According to SevenNet-0+D3(BJ) (machine-learned potential), ordered Hg0.25Zn0.75Se0.5Te0.5 (P3m1, no. 156) (under uniaxial strain of +3% in the [11-20] direction, other dimensions fixed) has an energy relative to the unstrained structure of 4.810 meV atom⁻¹ and a longitudinal stress in uniaxial tension (+) or compression (−) of 1.874 GPa.
At the PET-OMAD-S (machine-learned potential) level, SrPdH4 (Immm) (+4.5% shear strain between [001] and [100]) shows an energy relative to the unstrained structure of 0.568 meV atom⁻¹ and a τ of 0.337 GPa.
At the r²SCAN+D3(BJ) level, ordered In0.5Ga0.5S (R3m, no. 160) (under biaxial strain of -2% in the (0001) plane) shows an energy relative to the unstrained structure of 7.936 meV atom⁻¹ and a mean in-plane stress (negative in compression) of -2.661 GPa.
At the DFT (r2SCAN) level, Ga2NP (P3m1, no. 156) (under biaxial strain of +1.2% in the (10-10) plane) shows an energy relative to the unstrained structure of 3.354 meV atom⁻¹ and a mean in-plane stress (negative in compression) of 2.850 GPa.
At the optB86b-vdW level, chalcopyrite AgGaSe2 (+2.4% axial strain in the [110] direction) shows an energy relative to the unstrained structure of 2.079 meV atom⁻¹ and a longitudinal stress in uniaxial tension (+) or compression (−) of 1.117 GPa.
According to DFT (PBEsol), ordered Mg0.25Cd0.75S (P-43m, no. 215) ((001) biaxial strain, ε∥ = -2.4%, ε⊥ = 0) has an energy relative to the unstrained structure of 11.61 meV atom⁻¹ and a mean in-plane stress (negative in compression) of -3.378 GPa.
At the PET-OMAD-S (machine-learned potential) level, BaS2 (I4/mcm, no. 140) ((001) biaxial strain, ε∥ = +1.5%, ε⊥ = 0) shows an energy relative to the unstrained structure of 3.715 meV atom⁻¹ and a mean in-plane stress (negative in compression) of 1.449 GPa.
At the r²SCAN+D3(BJ) level, Ga2TeS (P-3m1) (+2.25% shear strain between [1-100] and [0001]) shows an energy relative to the unstrained structure of 0.420 meV atom⁻¹ and a τ of 0.228 GPa.
At the DFT (r2SCAN) level, bixbyite In2O3 (Ia-3) (+1.2% biaxial strain in the (001) plane) shows an energy relative to the unstrained structure of 2.917 meV atom⁻¹ and a mean in-plane stress (negative in compression) of 2.943 GPa.
At the DFT (PBEsol) level, RbAsCl3F (P1) (-1.5% biaxial strain in the (001) plane) shows an energy relative to the unstrained structure of 0.576 meV atom⁻¹ and a mean in-plane stress (negative in compression) of -0.210 GPa.
At the Tersoff (force field) level, ordered Ge0.25Si0.75 (Pmma, no. 51) (+1% axial strain in the [100] direction) shows an energy relative to the unstrained structure of 0.889 meV atom⁻¹ and a longitudinal stress in uniaxial tension (+) or compression (−) of 1.393 GPa.
At the DFT (r2SCAN) level, ordered In0.2Ga0.8P0.2As0.8 (R3m, no. 160) (under biaxial strain of -0.75% in the (0001) plane) shows an energy relative to the unstrained structure of 1.328 meV atom⁻¹ and a mean in-plane stress (negative in compression) of -1.232 GPa.